Computed values

compound  symmetry  case  method  remark  result
hydroxylated hexagonal La2O3(0001), with 10.0 OH per nm²  -  Ti atom (in C4H13N2OTi; bonded to O and 2 N, and to 2 O of the surface) of the adsorbed product of the step O-Ti(NMe2)3* + H2O → O-Ti(NMe2)2(OH)* + HNMe2 (earlier: Ti(NMe2)4 binds at O-H and loses NMe2 as HNMe2), coverage 0.83 per nm²  r2SCAN on r2SCAN+rVV10 geometries  one of several forms of this termination; the surface is metastable, as it has a lower form; the product may have lower forms  net Bader charge of the titanium atom in the ground state 2.16 e
amorphous InGaO_x (In/Ga = 1/1)  -  Ga atom (bonded to 4 O; 3.06 Å from the defect) at interstitial H (charge -1; as a hydroxyl; nearest metals Ga at 2.6 Å, In at 2.7 Å, In at 2.9 Å, In at 2.9 Å and Ga at 2.9 Å)  r2SCAN  such values missed their lab check; a learned potential made the glass; metals trap two of the electrons, and in HSE06 such forms are almost never as stable as charge +1  C_Q(⁷¹Ga) -31.2 MHz; quadrupole asymmetry parameter η 0.05
uncovered monoclinic HfO2 (001)  -  etch step *HfF + HF(g) → *HfF-F + H (on 1 O), where F is shared with Hf (HF splitting its H-F bond; once the site has reacted with 1 HF), 1.06 nm² surface cell  RPBE//r2SCAN+rVV10  not checked against measurements; the surface is metastable, as it has a lower form  binding energy of the reactant on the surface before reaction (negative if bound) -0.18 eV; energy change from the separated reactants to the product -1.70 eV
hydroxyl-terminated α-Al2O3(0001) at a bridging OH coverage of 15.3 nm⁻²  -  C atom (in C4H10O2Sb; bonded to 3 H and C; one of 2 alike) of the adsorbed product of the step O-H* + Sb(OEt)3 → O-Sb(OEt)2* + EtOH, adsorbed at a surface density of 0.73 × 10¹⁴ per cm²  r2SCAN ΔSCF on r2SCAN+rVV10 geometries  not checked against measurements; the product may have lower forms; less sure, as electrons probably drifted into a level that the hole pulls down  core-level C 1s binding-energy shift (relative to C bonded to 3 H and C in gaseous Sb(OEt)3) -1.16 eV; final-state (screening) part of the C 1s shift (relative to C bonded to 3 H and C in gaseous Sb(OEt)3) -0.74 eV
cubic Au  Fm-3m  vacancy-mediated Bi diffusion, substitutional on the Au site, paired with V_Au  RPBE on r2SCAN geometries  not checked against measurements  migration energy for three-dimensional diffusion 0.43 eV; peak energy of the highest impurity–vacancy exchange step, measured from the most strongly bound impurity–vacancy pair 0.39 eV; vacancy–solute binding energy, positive for attraction 0.18 eV
ZrO2(-111) (monoclinic, hydroxylated, bridging OH at 4.5 nm⁻²)  -  Hf atom (in C4H13HfN2O; bonded to 2 N and O, and to 2 O of the surface) of the adsorbed product of the step O-Hf(NMe2)3* + H2O → O-Hf(NMe2)2(OH)* + HNMe2 (earlier: Hf(NMe2)4 binds at O-H and loses NMe2 as HNMe2), adsorbed at a surface density of 0.75 × 10¹⁴ per cm²  r2SCAN+rVV10  the product may have lower forms  minimum bond distance r_min(Hf–N) 2.06 Å; d_max(Hf–N) 2.16 Å; Hf-O bond distance 2.09 Å; minimum adsorbate–substrate bond length d(Hf–O) 1.89 Å; d_max(Hf–O) to the surface 2.17 Å; perpendicular height above the outermost heavy atom of the adsorbate-free substrate 1.1 Å
α-cristobalite SiO2(101) with 4.9 single silanols per nm²  -  reaction O-W(NtBu)2(NMe2)* + H2 → O-WH(NtBu)2* + HNMe2 (co-reactant's ligand exchange; following O-H* + W(NtBu)2(NMe2)2 → O-W(NtBu)2(NMe2)* + HNMe2; the grafted W is bonded to one O of the surface), 1.63 nm² cell  r2SCAN+rVV10  -  slab HOMO energy vs. vacuum before reaction -5.58 eV; slab ε_LUMO referenced to the vacuum level (before reaction) -1.39 eV; change in outward dipole moment per cell from the initial surface to the transition state 0.10 e Å
hydrogen-free a-SiOC containing 9 at.% carbon (Si42C10O64 cell)  -  reaction Si-C + HCl → Si-Cl + H-C of one molecule with one Si-C bond, at the bond with the lowest TS energy found  r2SCAN+rVV10  barely checked against measurements; the glass is a bond-switching model; probably about 0.2 eV too low, to judge by coupled cluster on molecules  activation barrier ΔE‡ referenced to the molecule's most stable precursor state at the bond 1.45 eV
S penetration TS at NbSi2(10-12) (Si-terminated)  -  between the most stable absorbed states of S at depths ≤ 2.15 Å and 2.15–4.3 Å, at 1.0 atoms/nm²  rev-vdW-DF2  the saddle leads to a state with a displaced host atom  maximum relaxation distance of any host atom 1.15 Å; deformation energy E_def of the host lattice 3.72 eV
4H-SiC  P63mc  P on C's site next to Ti on Si's site, 4H polytype, charge +1, on the C site with 4 Si at 1.89 Å and the Si site with 4 C at 1.88 to 1.89 Å, atom: C with 3 Si at 1.85 to 1.88 Å and 1 Ti at 1.98 Å, 2.0 Å from the defect  r2SCAN ΔSCF  such values missed their lab check  C 1s binding energy shift with respect to the corresponding site in the pristine bulk -0.17 eV; C 1s core-level binding energy shift relative to the average over C sites in the perfect crystal -0.19 eV; initial-state contribution to the C 1s core-level shift relative to the same site in the perfect crystal 0.05 eV; core-hole screening component of the carbon 1s XPS chemical shift vs. the same crystallographic site in the defect-free crystal -0.22 eV
substitutional Ca on the Mo site in freestanding 2H-MoS2 monolayer  -  -  HSE06  not checked against measurements  defect formation energy at q = 0 with bulk fcc Ca and bcc Mo reservoirs 3.78 eV
the aqueous conversion of [Y(C2H3O2)2(H2O)5]⁺ (tricapped trigonal prismatic, singlet, ligand bound by 4 carboxyl O) to [Y(C2H3O2)2(H2O)6]⁺ (square antiprismatic, singlet, ligand bound by 2 carboxyl O)  -  balanced by liquid water; ligand, in any protonation state: acetate  ωB97M-V/SMD//B3LYP-D4 with 12 explicit outer waters and a learned potential's vibrations  not checked against measurements; unsure by about 10 kJ/mol  standard Gibbs energy change (ΔG°, 25 °C) 16.0 kJ mol⁻¹
amorphous-phase Nb2O5  -  reaction Nb-O + NH3 → Nb-NH2 + H-O of one molecule with one Nb-O bond, for one 3.39 Å Nb–O bond chosen for its low-energy transition state, attacked Nb coordinated by 5 O, leaving O by 2 Nb, Nb–O–Nb angles 113° and 134° to that bond  rev-vdW-DF2 on r2SCAN+rVV10 geometries  the same calculation in r2SCAN+rVV10 missed its lab check on reaction energies; a learned potential made the glass; other bonds change too; the search is unsure in glasses with a metal; the attacked bond doesn't fully break; counted from a lower form of the glass  reaction energy ΔE referenced to the isolated molecule and the bare glass, negative if favorable -0.41 eV
cubic OsAl  Pm-3m  vacancy-mediated vanadium diffusion, substitutional on the Al site, paired with V_Al  r2SCAN  -  QTAIM (Bader) net atomic charge of V at the saddle point 1.19 e; magnetic moment of V at the transition state 0 μ_B; relaxation volume ΔV_rel at the transition state 0.5 Å^3; minimum V-Os distance at the transition state 2.31 Å
anatase cell of 16 TiO2 units in which neodymium replaces 2 of the titanium atoms and 1 oxygen atom is missing  -  most favorable arrangement found, cell and ions relaxed, space group Pm, axes referred to ideal anatase, a ≤ b  LDA  not checked against measurements; the anatase cell is partly reconstructed; an anion lies between two sites, so this means little; functionals give different space groups; the cell is polar, so this may be a frozen ferroelectric's response; includes local shifts around the defects  polarization estimated from nominal ionic charges 16.3 μC/cm2
bare Cu(100)  -  surface Cu atom (bonded to 8 Cu, and to Cl of the adsorbate; 0.1 Å above the adsorbate-free surface's top heavy atom; one of 5 alike) beside reacted SiH2Cl2 (split into ClH2Si (on Cu) and Cl (on Cu)), coverage 0.99 per nm²  r2SCAN on r2SCAN+rVV10 geometries  other products may be lower  net Bader charge of the copper atom in the ground state 0.10 e; Q_Bader of Cu (final state, incl. core-hole charge) 0.58 e